crystal & symmetry & system & theory & result \\
\hline
rhombohedral GdYN2 & R-3m, rhombohedral & U: 6, valence: 3 & r²SCAN+U, with Gd³⁺ and U = 6 eV & position of the highest filled 4f level by r2SCAN+U -6.7 eV; position of the lowest empty 4f level by r2SCAN+U 5.9 eV \\
tetragonal NbVCo4Zn2 & P4/mmm, tetragonal & - & DFT (r2SCAN) & net moment 0.00 μB per atom \\
monoclinic Mn2Hf3O8 & C2/m, monoclinic & - & DFT (PBE) & density 7.17 g/cm³; energy above competing phases 142 meV/atom; cohesive energy 6.69 eV/atom \\
full-Heusler Fe2MnGe & - & - & DFT (PBE) & energy of formation -0.10 eV per atom \\
tetragonal Th2Bi & P4/nmm, tetragonal & - & r²SCAN+rVV10 & volume 32.0 Å³ per atom \\
orthorhombic Li3MnCu2 & Pmmn, orthorhombic & - & DFT (r2SCAN) & density 3.82 g/cm³; cohesive energy 2.57 eV/atom; states at Fermi level 0.329 per eV per atom \\
monoclinic Cs2BaVI6 & P21/c, monoclinic & - & DFT (PBE) & net moment 0.00 μB per atom \\
RbCa2InI6 & Pmn21 & - & r²SCAN+rVV10 & density 4.26 g/cm³; energy above competing phases 25 meV/atom; cohesive energy 3.21 eV/atom \\